We ran r2SCAN with HSE06 band edges on the point defect In_Si in FeSi-type ruthenium monosilicide (P213, No. 198) (in the growth regime where the defect forms most readily) and found that its formation energy for EF in the middle of the band gap is 1.39 eV.
When emplectite (CuBiS2) is calculated with r2SCAN+rVV10 with HSE06 band edges, the p-type pinning level above the valence band edge is -0.04 eV and the n-type doping limit below the CBM is 0.31 eV.